Calculated properties

Ti2Co2Ni2GaAl in P-4m2 by r2SCAN => modulus of rigidity 104 GPa, Young modulus 261 GPa, Poisson's ratio ν 0.25, D_calc 7.09 g/cc, bulk modulus under hydrostatic loading 177 GPa, universal elastic anisotropy index 0.59
KTaH2Cl8 in P-1 by r²SCAN+rVV10 shifted to the HSE06 gap => refractive index n (λ → ∞) 1.81, high-frequency relative permittivity 3.27, refractive index at 589 nm 1.87, double refraction at long wavelengths 0.058, birefringence at 589 nm 0.061, Abbe number Vd 18